Within DFT-PBEsol, neutral antisite yttrium on the gallium sublattice (YGa) in MgY2Ga2 intermetallic in No. 127 (30-atom simulation cell) is found to have a DOS near EF (about ±0.4 eV) of 0.669 states/eV per atom.

Within DFT-r2SCAN, MgZnGa intermetallic in No. 12 is found to have a V/N of 17.5 Å3/atom.

Within optB88-vdW, Ti3FeRh2 intermetallic in No. 123 (remark: doubtful: it includes the strain energy of another functional's geometry) is found to have a formation energy of -0.67 eV per atom.

Ba substituting for Sr in Sr2PdGa10 in I4/mmm (1 in 4) was studied in DFT-PBEsol (remark: doubtful: it relaxed to a cell whose proportions differ from the given one's by over 8%), where its DOS near EF (about ±0.4 eV) equals 0.286 states/eV per atom.

Within PET-OMat-S (machine-learned potential), a germanium-for-arsenic substitution (GeAs) in chalcopyrite CdSiAs2 (1 of 16 replaced) is found to have a ΔE_sub of 0.77 eV.

Within DFT (LDA), NbS2 (niobium sulfide) in No. 187 is found to have a DOS near EF (about ±0.4 eV) of 0.724 states/eV per atom.

LaTi7Ni4 in Cm (close pair) was studied in HISS, where its DOS near EF (about ±0.4 eV) equals 0.619 states/eV per atom.

Within DFT-PBEsol, a tantalum-for-scandium substitution (TaSc) (site 2 of 2) in MgSc4In3 intermetallic in No. 51 (1 of 16 replaced) is found to have a ΔE_sub of 1.73 eV.

Within HSEsol, a neutral vacancy on the strontium sublattice (VSr) in SrInSn4 intermetallic in No. 71 (24-atom simulation cell) is found to have a DOS near EF (about ±0.4 eV) of 0.395 states/eV per atom.

Within DFT-PBEsol, Au substituting for Fe (next to 6 Ga and 3 U) in U3Fe2PtGa3 in P3 (1 in 6) (remark: doubtful) is found to have a DOS near EF (about ±0.4 eV) of 1.597 states/eV per atom, a spin polarization near the Fermi level of 43.43 %, a total spin moment per cell of 10.15 μ_B and a largest single-site spin moment (m_max) of 1.249 μ_B.

Sn2NbTe3SSe2 in No. 8 was studied in r2SCAN+D3(BJ), where its average distance between S and its 3 nearest neighbours equals 2.576 Å and its average distance between Te and its 3 nearest neighbours equals 2.911 Å.

In experiments on CaCO3 (R-3c), a = 5.018, c = 17.141 Å (calcite, natural red vein calcite, minor impurities). Within DFT-HSE06, calcite CaCO3 is found to have a lattice parameter along the a axis of 5.003 Å and a lattice parameter c of 17.15 Å.